## Si7C4Ge3 (R3), neutral missing Si atom (VSi) (next to 1 C), 42-atom cell, from the pure elements
AM05 results
remark: doubtful: it includes the strain energy of another functional's geometry
formation energy: 2.0 eV

## KAgSe (P4/nmm), (100) surface, 8.9 Å film
MACE-MPA-0+D3(BJ) (machine-learned potential) results
surface energy: 0.6 J/m2

## TiBi2 (100) surface (Fddd), 5.7 Å film
rev-vdW-DF2 results
density of states within about 0.2 eV of the Fermi level: 0.689 states/eV per atom

## W2MoVO8 (010) surface (Cmm2), 10.2 Å film
DFT (PBEsol) results
magnetic moment: 0.0 μB/atom

## Nb4AsP3 (Pc), neutral As-on-P antisite (AsP) (site 1 of 3), 32-atom cell, from the pure elements
hybrid DFT (HSE06) results
remark: doubtful: it includes the strain energy of another functional's geometry
formation energy: 0.6 eV

## Sr2BiI, slab cut parallel to the (11-20) plane, about 10 Å thick (on the ordered crystal's own axes), with Sb for the outermost Bi
HSE03 results
calculated band gap: 1.3 eV

## Cd3O2S (Cc)
hybrid DFT (HSE06) results
shortest distance between two atoms: 2.187 Å

## CsBr (caesium bromide) (P6_3/mmc), (10-10) facet, 12.9 Å film
PBEsol+SOC results
ionization potential: 4.7 eV
observed: CsBr (Pm-3m): ionisation energy 7.29 eV (photoelectric threshold)

## Ba2V5O9 (P4/mmm), N substituting for O (site 4 of 4), 1 in 18
r2SCAN+rVV10 results
substitution energy: 3.0 eV

## BN (boron nitride) (F-43m)
DD-PBE0 results
calculated widest gap near the Fermi level: 6.340 eV
calculated gap between filled and empty levels: 6.340 eV
observed: band gap 6.2 eV (cubic, indirect)

## Ba2HgAsBi (100) surface (Cmc2_1), 9.5 Å film
vdW-DF3-opt2 results
ionization potential: 3.5 eV

## Ti3Ru2Sn3 (P-62m)
hybrid DFT (HSE06) results
remark: doubtful: it includes the strain energy of another functional's geometry
formation energy: -0.5 eV/atom